Sr2OI2 in Cmmm was studied in HSE06@PBE, where its theoretical band gap equals 3.37 eV.